Calculated properties

Within RPBE//r2SCAN+rVV10, the reaction Si2H6 → SiH3* + SiH3* (dissociative adsorption) on bare Co(0001) (0.84 nm² cell) (remark: not checked against measurements) is found to have an adsorption energy before reaction, E(adsorbed) − E(separated) of -2.04 eV and an energy change on going from the separated reactants to the product of -1.84 eV.

Within transition-state theory on PBEsol, a single Pt adatom on 1.5% biaxially tensile-strained Al(111) (remark: not checked against measurements; the adatom is metastable, as it's lower once it enters or rearranges the surface; the prefactor is assumed, and may be tenfold off; only a scale, as the barrier is under 3 kT) is found to have an adatom-surface atom exchange rate per path at 25 °C of 7.9e+11 s⁻¹, an adatom-surface atom exchange rate per path at 100 °C of 1.5e+12 s⁻¹, an adatom-surface atom exchange rate per path at 250 °C of 3.4e+12 s⁻¹ and an adatom-surface atom exchange rate per path at 400 °C of 5.6e+12 s⁻¹.